According to r2SCAN meta-GGA, a Nb(W)-P(Se) pair in 2H-tungsten diselenide has an association energy for (Nb(W)–P(Se))⁻¹ formed from Nb(W)⁻¹ + P(Se)⁰ (positive means attraction) of -0.20 eV and an association energy for (Nb(W)–P(Se))⁻² formed from Nb(W)⁻¹ + P(Se)⁻¹ (positive means attraction) of -0.63 eV.
At the HSE06 hybrid DFT level, a F(C)-Ge(Si) pair in 4H-silicon carbide shows an association energy for (F(C)–Ge(Si))⁺³ formed from F(C)⁺³ + Ge(Si)⁰ (positive means attraction) of 0.17 eV, an association energy for (F(C)–Ge(Si))⁺¹ formed from F(C)⁺¹ + Ge(Si)⁰ (positive means attraction) of 0.55 eV, an association energy for (F(C)–Ge(Si))⁰ formed from F(C)⁰ + Ge(Si)⁰ (positive means attraction) of 0.54 eV and an association energy for (F(C)–Ge(Si))⁻¹ formed from F(C)⁻¹ + Ge(Si)⁰ (positive means attraction) of 0.58 eV.